[PET-OMat-S (machine-learned potential)] orthorhombic VPdGeSi in Pmn21: volume per atom = 15.1 Å³ per atom
[PET-OMAD-S (machine-learned potential)] Zr2Nb2CN3 in P4mm: volume per atom = 11.3 Å³ per atom
[DFT (LDA)] monoclinic Ag2N2C2SO in Pm: isotropic shear modulus μ (Hill approximation) = 4.11 GPa, modulus of elasticity (Hill average) = 11.56 GPa, highest Γ-point phonon frequency of the simulation cell = 2249 cm⁻¹, ν_H = 0.406, longitudinal sound speed in the polycrystalline material = 2.485 km/s, S-wave velocity of the polycrystalline material = 0.991 km/s
[DFT (r2SCAN)] hexagonal KScPo2 in P63/mmc: volume per atom = 35.3 Å³ per atom